DFT results

Zr3V3C (Fd-3m) by PBEsol => shear modulus 49 GPa, Young's modulus 133 GPa
Cs₃AsF₇ (P4/mbm, #127) by r2SCAN+rVV10 => bulk modulus 29 GPa
NiBSb₂ (P1̄, #2) by r2SCAN+rVV10 => volume 18.6 Å³/atom
In4AlN5 (Cmc21) by r2SCAN => formation energy -0.39 eV/atom
Mo₅Cr₂YO₁₂ (R3, #146) by r2SCAN+U => volume 11.8 Å³/atom
ZrCu₂O₅ (P1̄, #2) by r2SCAN => formation energy -1.64 eV/atom
VAl₂MnSe₅ (P3m1, #156) by r2SCAN => density 4.42 g/cm³, cohesive energy 4.06 eV/atom
NiAgPS₄ (P2₁/m, #11) by r2SCAN+rVV10 => theoretical least direct gap 0.74 eV